Computed values

* gas-phase dissociative electron attachment e⁻ + GaMe2(NC4H8) → GaMe2 + NC4H8⁻, ligand: pyrrolidino: CCSD(T)//ωB97X-D3(BJ) (remark: not checked against measurements) 0 K thermochemical threshold energy 2.92 eV
* gas-phase dissociative ionization e⁻ + WCl5(NHtBu) → WCl4(NHtBu) + Cl⁺ + 2 e⁻: PBE0-D3(BJ)//ωB97X-D3(BJ) (remark: not checked against measurements) 0 K thermochemical threshold energy 14.98 eV
* gas-phase dissociative electron attachment e⁻ + GeH3(OtBu) → GeH2(OtBu)⁻ + H: CCSD(T)//ωB97X-D3(BJ) (remark: not checked against measurements) 0 K thermochemical threshold energy 1.73 eV
* gas-phase dissociative electron attachment e⁻ + HfCl3(hmds) → HfCl2(hmds) + Cl⁻, hmds: bis(trimethylsilyl)amido: ωB97M-V//ωB97X-D3(BJ) (remark: not checked against measurements) 0 K thermochemical threshold energy 1.68 eV
* gas-phase dissociative electron attachment e⁻ + SeCl(OSiMe3) → Se(OSiMe3)⁻ + Cl: B2GP-PLYP-D3(BJ)//ωB97X-D3(BJ) (remark: not checked against measurements) 0 K thermochemical threshold energy 0.59 eV
* gas-phase dissociative ionization e⁻ + Zr(OMe)3(OSiMe3) → Zr(OMe)3⁺ + OSiMe3 + 2 e⁻: PBE0-D3(BJ)//ωB97X-D3(BJ) (remark: not checked against measurements) 0 K thermochemical threshold energy 11.38 eV
* gas-phase dissociative ionization e⁻ + MnCp(CO)2(PF3) → MnCp(CO)2 + PF3⁺ + 2 e⁻: B2GP-PLYP-D3(BJ)//ωB97X-D3(BJ) (remark: not checked against measurements; the double hybrid and the other functionals disagree; a ground state's spin is unsure; spin-contaminated) 0 K thermochemical threshold energy 14.60 eV
* gas-phase dissociative ionization e⁻ + CoCp(C4H6) → CoCp + 1,3-C4H6⁺ + 2 e⁻, ligand: butadiene: PBE0-D3(BJ)//ωB97X-D3(BJ) (remark: not checked against measurements) 0 K thermochemical threshold energy 11.00 eV